DFT results

r2SCAN meta-GGA predicts that ZrMoSi in Pmmn has a Zr 4d orbital occupancy per atom of 3.2, a zirconium 4d band centre (filled states only, Fermi level at zero) of -2.22 eV, a Mo 4d orbital occupancy per atom of 5.3, a molybdenum 4d band centre (filled states only, Fermi level at zero) of -2.97 eV, a Si 3p orbital occupancy per atom of 2.9 and a silicon 3p band centre (filled states only, Fermi level at zero) of -3.46 eV.
r2SCAN+rVV10 gives C32H16GeI2N8 in P-1 a Ge 4s orbital occupancy per atom of 0.9, a germanium 4s band centre (filled states only, valence band top at zero) of -10.59 eV, a Ge 4p orbital occupancy per atom of 1.7, a germanium 4p band centre (filled states only, valence band top at zero) of -6.46 eV, a C 2p orbital occupancy per atom of 2.7 and a carbon 2p band centre (filled states only, valence band top at zero) of -5.53 eV.
r2SCAN meta-GGA predicts that Zr3Y4O12 in P-1 has an Y 4d orbital occupancy per atom of 1.2, an yttrium 4d band centre (filled states only, valence band top at zero) of -2.32 eV, a Zr 4d orbital occupancy per atom of 1.7, a zirconium 4d band centre (filled states only, valence band top at zero) of -2.76 eV, an O 2p orbital occupancy per atom of 4.9 and an oxygen 2p band centre (filled states only, valence band top at zero) of -1.72 eV.
r2SCAN+rVV10 gives MgTl2LiCl5 in Cmc2_1 a Tl 6s orbital occupancy per atom of 1.9, a thallium 6s band centre (filled states only, valence band top at zero) of -3.23 eV, a Tl 6p orbital occupancy per atom of 0.8, a Cl 3p orbital occupancy per atom of 5.6 and a chlorine 3p band centre (filled states only, valence band top at zero) of -2.39 eV.
r2SCAN meta-GGA gives GaFeTa4 in P4/mcc a Ga 4p orbital occupancy per atom of 2.6 and a gallium 4p band centre (filled states only, Fermi level at zero) of -3.35 eV.
r2SCAN meta-GGA predicts that YZnGa5 in P4/mmm has a Ga 4p orbital occupancy per atom of 2.1 and a gallium 4p band centre (filled states only, Fermi level at zero) of -3.68 eV.
r2SCAN meta-GGA gives Ba2Ta2O7 in Cmcm a Ba 5p orbital occupancy per atom of 5.9, a barium 5p band centre (filled states only, valence band top at zero) of -9.98 eV, a Ta 5d orbital occupancy per atom of 2.4, a tantalum 5d band centre (filled states only, valence band top at zero) of -3.33 eV, an O 2p orbital occupancy per atom of 5.0 and an oxygen 2p band centre (filled states only, valence band top at zero) of -2.03 eV.
r2SCAN meta-GGA gives ZnPt2Ti3 in Pmma a Ti 3d orbital occupancy per atom of 3.0, a titanium 3d band centre (filled states only, Fermi level at zero) of -1.99 eV, a Pt 5d orbital occupancy per atom of 8.9, a platinum 5d band centre (filled states only, Fermi level at zero) of -4.27 eV, a Zn 3d orbital occupancy per atom of 9.9 and a zinc 3d band centre (filled states only, Fermi level at zero) of -7.50 eV.
r2SCAN meta-GGA gives CuNiZrHf in Amm2 a Cu 3d orbital occupancy per atom of 9.6 and a copper 3d band centre (filled states only, Fermi level at zero) of -3.92 eV.
r2SCAN meta-GGA gives PdZr2As2 in P6_3/mmc an As 4p orbital occupancy per atom of 3.8 and an arsenic 4p band centre (filled states only, Fermi level at zero) of -4.29 eV.
r2SCAN meta-GGA predicts that AlPt3La2Ge4 in P-4m2 has a La 5d orbital occupancy per atom of 2.2, a lanthanum 5d band centre (filled states only, Fermi level at zero) of -2.84 eV, a La 4f orbital occupancy per atom of 0.2, a lanthanum 4f band centre (filled states only, Fermi level at zero) of -1.96 eV, a Pt 5d orbital occupancy per atom of 8.9 and a platinum 5d band centre (filled states only, Fermi level at zero) of -3.96 eV.
r2SCAN meta-GGA predicts that Ca4SnSb in P4/mmm has a Sn 5s orbital occupancy per atom of 1.7, a tin 5s band centre (filled states only, Fermi level at zero) of -7.53 eV, a Sn 5p orbital occupancy per atom of 4.6, a tin 5p band centre (filled states only, Fermi level at zero) of -1.93 eV, a Sb 5s orbital occupancy per atom of 1.8 and an antimony 5s band centre (filled states only, Fermi level at zero) of -9.94 eV.
r2SCAN+rVV10 predicts that CrRbP2Se5S2 in C2 has a Rb 4p orbital occupancy per atom of 6.0, a rubidium 4p band centre (filled states only, valence band top at zero) of -10.60 eV, a Cr 3d orbital occupancy per atom of 4.7, a chromium 3d band centre (filled states only, valence band top at zero) of -1.85 eV, a P 3p orbital occupancy per atom of 2.9 and a Se 4p orbital occupancy per atom of 4.4.
r2SCAN meta-GGA predicts that Ag2RbCs3F9 in P-3m1 has a F 2p orbital occupancy per atom of 5.7 and a fluorine 2p band centre (filled states only, valence band top at zero) of -2.81 eV.
r2SCAN meta-GGA predicts that Rh2CoGa in Fm-3m has a Rh 4d orbital occupancy per atom of 8.4, a rhodium 4d band centre (filled states only, Fermi level at zero) of -2.69 eV, a Co 3d orbital occupancy per atom of 7.5, a cobalt 3d band centre (filled states only, Fermi level at zero) of -2.47 eV, a Ga 4s orbital occupancy per atom of 1.2 and a gallium 4s band centre (filled states only, Fermi level at zero) of -7.27 eV.
r2SCAN meta-GGA gives AgFe4Hf in F-43m a Hf 5d orbital occupancy per atom of 3.3, a hafnium 5d band centre (filled states only, Fermi level at zero) of -2.41 eV, a Fe 3d orbital occupancy per atom of 6.8, an iron 3d band centre (filled states only, Fermi level at zero) of -2.48 eV, an Ag 4d orbital occupancy per atom of 9.7 and a silver 4d band centre (filled states only, Fermi level at zero) of -5.33 eV.